Computed values

MACE-MPA-0 (machine-learned potential) run on UPt4B in P6/mmm finished: bulk modulus K = 200 GPa